DFT results

* Bi1 Br3 (P21/c), two-dimensional structure, 1 layer: PBE0@PBE theoretical band gap 4.49 eV
* LaAu3As2 (P-1), (100) surface, 8.4 Å film: HSEsol theoretical band gap 0.00 eV
* Au3 Sr1 (R-3m): hybrid DFT (HSE06) theoretical band gap 0.00 eV
* Br2 H6 S1 Se1 (R3m): DFT (LDA) (remark: doubtful: it relaxed to a cell whose proportions differ from the given one's by over 8%) theoretical band gap 4.16 eV
* Ti5Ga (P2/m): DFT-PBEsol (remark: doubtful: it relaxed to a cell whose proportions differ from the given one's by over 8%) theoretical band gap 0.00 eV
* Hf2 S3 Se1 (Pm), two-dimensional structure, 1 layer: GW (G0W0 from r²SCAN) theoretical band gap 2.43 eV
* Hg2Zn3Te5 (Cm), (010) surface, 4.4 Å film: DFT (LDA) theoretical band gap 1.91 eV
* Ag1 In1 Se2 (Fdd2): MS0 theoretical band gap 0.30 eV; vs experimental value: Ag1 In1 Se2 (chalcopyrite, I-42d): band gap 1.24 eV (direct)